Calculated properties

Task: estimate the r²SCAN result for the C-C pair (interstitial C) in Cu in Fm-3m (108-site supercell, 1.34 Å apart, sharing 3 host neighbours, one C beside 4 Cu, one C beside 6 Cu) (remark: not checked against measurements).
Answer: pair binding energy (positive when binding is favorable) -0.197 eV